Task: estimate the transition-state theory on PBEsol with r²SCAN+rVV10's prefactor result for one adsorbed Cu atom at a B-type step (triangular microfacet) of Cu(111) with an alternating Cu–Mg step edge (remark: the same calculation in r2SCAN+rVV10 missed its lab check on barriers; the adatom is metastable, as it's lower once it enters or rearranges the surface; the added element's arrangement is assumed; only a scale, as the barrier is under 3 kT).
Answer: k_terrace per path for hopping (T = 100 °C) 1.7e+11 s⁻¹, k_terrace per path for hopping (T = 250 °C) 3.4e+11 s⁻¹ and k_terrace per path for hopping (T = 400 °C) 5.1e+11 s⁻¹

Task: estimate the transition-state theory on RPBE with r²SCAN+rVV10's prefactor result for a single rhodium adatom at a close-packed step of Ir(100) (remark: the same calculation in r2SCAN+rVV10 missed its lab check on barriers).
Answer: k_terrace per path for hopping (T = 25 °C) 0.0011 s⁻¹, k_terrace per path for hopping (T = 100 °C) 1.3 s⁻¹, k_terrace per path for hopping (T = 250 °C) 4600 s⁻¹ and k_terrace per path for hopping (T = 400 °C) 420000 s⁻¹

Q: What does transition-state theory on r²SCAN+rVV10 with RPBE's prefactor give for a single Ru adatom at a B step (with a triangular microfacet) of Co(0001) (remark: this method missed its lab check on barriers; only a scale, as the barrier is under 3 kT)?
A: The k_terrace per path for hopping (T = 25 °C) is 3.8e+11 s⁻¹, the k_terrace per path for hopping (T = 100 °C) is 5.3e+11 s⁻¹, the k_terrace per path for hopping (T = 250 °C) is 7.7e+11 s⁻¹ and the k_terrace per path for hopping (T = 400 °C) is 9.5e+11 s⁻¹.

Task: estimate the transition-state theory on PBEsol result for an isolated Rh adatom at the A-type step (square microfacet) of Ru(0001) (remark: the same calculation in r2SCAN+rVV10 missed its lab check on barriers).
Answer: k_terrace per path for hopping (T = 25 °C) 5500 s⁻¹, k_terrace per path for hopping (T = 100 °C) 330000 s⁻¹, k_terrace per path for hopping (T = 250 °C) 3.4e+07 s⁻¹ and k_terrace per path for hopping (T = 400 °C) 4.4e+08 s⁻¹

Task: estimate the transition-state theory on r²SCAN+rVV10 with PBEsol's prefactor result for an isolated Cu adatom at the A-type step (square microfacet) of Pt(111) (remark: this method missed its lab check on barriers; the slab's magnetism may be an artefact).
Answer: k_terrace per path for hopping (T = 25 °C) 1e+09 s⁻¹, k_terrace per path for hopping (T = 100 °C) 4.9e+09 s⁻¹, k_terrace per path for hopping (T = 250 °C) 2.9e+10 s⁻¹ and k_terrace per path for hopping (T = 400 °C) 7.8e+10 s⁻¹

Q: What does transition-state theory on RPBE with PBEsol's prefactor give for a single iridium adatom at a close-packed step of Rh(100) (remark: the same calculation in r2SCAN+rVV10 missed its lab check on barriers)?
A: The k_terrace per path for hopping (T = 25 °C) is 1.1e-07 s⁻¹, the k_terrace per path for hopping (T = 100 °C) is 0.00080 s⁻¹, the k_terrace per path for hopping (T = 250 °C) is 21 s⁻¹ and the k_terrace per path for hopping (T = 400 °C) is 6000 s⁻¹.

Q: What does transition-state theory on PBEsol with r²SCAN+rVV10's prefactor give for Mo/Mo(110), single adatom at a close-packed step with alternating Mo and Zn edge atoms (remark: the same calculation in r2SCAN+rVV10 missed its lab check on barriers; the adatom is metastable, as it's lower once it enters or rearranges the surface; the added element's arrangement is assumed)?
A: The k_terrace per path for hopping (T = 25 °C) is 61 s⁻¹, the k_terrace per path for hopping (T = 100 °C) is 7900 s⁻¹, the k_terrace per path for hopping (T = 250 °C) is 2e+06 s⁻¹ and the k_terrace per path for hopping (T = 400 °C) is 4.3e+07 s⁻¹.

Task: estimate the transition-state theory on PBEsol with r²SCAN+rVV10's prefactor result for a single Ag adatom at an A step (with a square microfacet) of Ag(111) (remark: the same calculation in r2SCAN+rVV10 missed its lab check on barriers; only a scale, as the barrier is under 3 kT).
Answer: k_terrace per path for hopping (T = 25 °C) 8.5e+10 s⁻¹, k_terrace per path for hopping (T = 100 °C) 1.5e+11 s⁻¹, k_terrace per path for hopping (T = 250 °C) 2.8e+11 s⁻¹ and k_terrace per path for hopping (T = 400 °C) 3.9e+11 s⁻¹